MgV₂Pt₉ (P4/mmm, No. 123) / r2SCAN / bulk modulus B_0: 238 GPa